DFT results

Mg3Ir4Ga4 (Immm)
functional: r²SCAN
computed band gap: 0.00 eV